1. Ga3FeLa3Ge2 (P31m, no. 157), point defect Ga_Ge^{0}, supercell of 27 atoms: r2SCAN+rVV10 mean density of states in a window of roughly ±0.4 eV centred on E_F 0.515 states/eV per atom
2. Al2Mo2VNb3 (C2, no. 5): BEEF-vdW mean density of states in a window of roughly ±0.4 eV centred on E_F 1.146 states/eV per atom, mixing enthalpy with respect to Ama2 V2MoAl and Ama2 Nb2MoAl 13.64 meV per atom
3. InBa2Te4 (P2_1/m, no. 11): r2SCAN+D4 (remark: doubtful: the k-points may have missed a band edge, or a crossing of bands) mean density of states in a window of roughly ±0.4 eV centred on E_F 0.027 states/eV per atom
4. PdZrAs (P31m, no. 157), point defect Al_As (next to 3 Pd and 6 Zr), 1 in every 9 substituted: BLYP (remark: doubtful: the average over energy may be far from the value at the Fermi level itself, and can even change the other way) mean density of states in a window of roughly ±0.4 eV centred on E_F 0.588 states/eV per atom
5. Sn3Rh6SrAs (P-6m2, no. 187), point defect V_Sn^{0}, supercell of 33 atoms: HSE06 mean density of states in a window of roughly ±0.4 eV centred on E_F 0.409 states/eV per atom
6. MoZrTi2Se6S2 (C2, no. 5): rVV10 mean density of states in a window of roughly ±0.4 eV centred on E_F 0.456 states/eV per atom, DOS spin polarization near E_F 23.01 %, maximum site-projected spin moment 1.155 μB, mixing enthalpy with respect to C2/m Ti2ZrMoSe8 and C2/m Ti2ZrMoS8 1.455 meV per atom
7. RuAl6 (Cmcm): LDA mean density of states in a window of roughly ±0.4 eV centred on E_F 0.283 states/eV per atom
8. Cu6La2P3 (P31m, no. 157), point defect P_Cu^{0} (7-fold site), supercell of 33 atoms: HSE06 mean density of states in a window of roughly ±0.4 eV centred on E_F 0.267 states/eV per atom
9. RuNb2 (Fmmm, no. 69): vdW-DF3-opt2 (remark: doubtful: the average over energy may be far from the value at the Fermi level itself, and can even change the other way) mean density of states in a window of roughly ±0.4 eV centred on E_F 0.903 states/eV per atom
10. In3AuSr3Ge2 (P31m, no. 157): PBEsol mean density of states in a window of roughly ±0.4 eV centred on E_F 0.269 states/eV per atom
11. HfZr3MoC5 (R3m), B substituting for C (site 3 of 5), 1 in 15: BEEF-vdW mean density of states in a window of roughly ±0.4 eV centred on E_F 0.272 states/eV per atom
12. Sn9Y2Mg (P4/mmm, no. 123), point defect Hf_Y, 1 in every 4 substituted: HSE06 mean density of states in a window of roughly ±0.4 eV centred on E_F 0.403 states/eV per atom
13. TaTiC (R3m, no. 160), point defect Ti_Ta^{0} (site 1 of 2), supercell of 24 atoms: r2SCAN mean density of states in a window of roughly ±0.4 eV centred on E_F 0.600 states/eV per atom
14. InIr8La3 (Cm, no. 8), point defect Au_Ir (site 2 of 4), 1 in every 24 substituted: BEEF-vdW mean density of states in a window of roughly ±0.4 eV centred on E_F 0.874 states/eV per atom
15. Cu2Sb-type manganese aluminum germanide, point defect Li_Ge, 1 in every 8 substituted: r2SCAN mean density of states in a window of roughly ±0.4 eV centred on E_F 0.345 states/eV per atom, DOS spin polarization near E_F 12.33 %, net μ_spin per cell 18.45 μB, maximum site-projected spin moment 2.570 μB
16. Hf5Ge3N (P63/mcm), neutral Ge vacancy, 36-atom cell: r2SCAN+SOC mean density of states in a window of roughly ±0.4 eV centred on E_F 0.438 states/eV per atom
17. Al5Co (P-3m1, no. 164), point defect Pb_Al (site 2 of 3), 1 in every 20 substituted: rVV10 mean density of states in a window of roughly ±0.4 eV centred on E_F 0.544 states/eV per atom, DOS spin polarization near E_F -15.38 %, net μ_spin per cell 2.124 μB, maximum site-projected spin moment 0.628 μB
18. Zr5P2Se4 (C2/m, no. 12): HSE06+D3(BJ) mean density of states in a window of roughly ±0.4 eV centred on E_F 0.228 states/eV per atom
19. Ta3B2 (P4/mbm), Ti substituting for Ta (12-fold site), 1 in 18: HSE06 mean density of states in a window of roughly ±0.4 eV centred on E_F 0.253 states/eV per atom
20. Y4SiSbTe2 (P2/m, no. 10), point defect Si_i^{0}, supercell of 32 atoms: PBEsol mean density of states in a window of roughly ±0.4 eV centred on E_F 0.354 states/eV per atom
21. TiZrLa2Si2 (P-4m2, no. 115): SCAN+rVV10 mean density of states in a window of roughly ±0.4 eV centred on E_F 1.110 states/eV per atom, mixing enthalpy with respect to P4/nmm LaZrSi and P4/nmm LaTiSi 6.945 meV per atom
22. InY5Se4 (I4/m, no. 87), point defect Y_i^{0}, supercell of 30 atoms: HSE06 mean density of states in a window of roughly ±0.4 eV centred on E_F 0.354 states/eV per atom
23. Ge5Si3C6 (Cm), Al substituting for Si (site 3 of 3), 1 in 9: HSE06 mean density of states in a window of roughly ±0.4 eV centred on E_F 0.108 states/eV per atom
24. AgPd14Hf (P4/mmm, no. 123), point defect V_Pd^{0} (site 3 of 5), supercell of 32 atoms: optB86b-vdW mean density of states in a window of roughly ±0.4 eV centred on E_F 1.170 states/eV per atom